Simulation summary

Task: estimate the HSE06 (partly with r2SCAN force constants) + T-matrix and Boltzmann transport result for Si-site Y (Y_{Si}) in 3C-SiC (neutral charge state, 1 unpaired electron, defect concentration 1 × 10²⁰ cm⁻³) (remark: the same calculation in r2SCAN missed its lab check; leaves out scattering by the defect's spin or reorientation; from a small supercell, whose images affect the defect strongly).
Answer: average phonon-defect scattering rate at 2 THz due to the mass difference only 0.37 ns⁻¹, average phonon-defect scattering rate at 3 THz due to the mass difference only 2.5 ns⁻¹, average phonon-defect scattering rate at 4 THz due to the mass difference only 13 ns⁻¹, average phonon-defect scattering rate at 6 THz due to the mass difference only 260 ns⁻¹, average phonon-defect scattering rate at 8 THz due to the mass difference only 100 ns⁻¹ and average phonon-defect scattering rate at 12 THz due to the mass difference only 55 ns⁻¹

Task: estimate the r2SCAN + T-matrix and Boltzmann transport result for Ca on C's site in C [Fd-3m] (charge +2, 2 unpaired electrons, no free-carrier scattering, 1e20 defects/cm³) (remark: this method missed its lab check on dopants that give free carriers; leaves out scattering by the defect's spin or reorientation; rough, as its spin state depends on the k-points).
Answer: average phonon-defect scattering rate at 4 THz due to the mass difference only 0.27 ns⁻¹, average phonon-defect scattering rate at 6 THz due to the mass difference only 1.7 ns⁻¹, average phonon-defect scattering rate at 8 THz due to the mass difference only 8.1 ns⁻¹, average phonon-defect scattering rate at 12 THz due to the mass difference only 160 ns⁻¹, average phonon-defect scattering rate at 16 THz due to the mass difference only 130 ns⁻¹ and average phonon-defect scattering rate at 24 THz due to the mass difference only 70 ns⁻¹

Task: estimate the HSE06 (partly with r2SCAN force constants) + T-matrix and Boltzmann transport result for Zn-site Ge (Ge_{Zn}) in ZnInGaO4 [R3m] (ordered approximant, net defect charge +2 e, 1×10²⁶ defects/m³, e-ph scattering omitted) (remark: the same calculation in r2SCAN missed its lab check on dopants that give free carriers; the real, disordered material conducts heat much less well).
Answer: average phonon-defect scattering rate at 1.5 THz due to the mass difference only 0.0067 ns⁻¹ and average phonon-defect scattering rate at 4 THz due to the mass difference only 1.9 ns⁻¹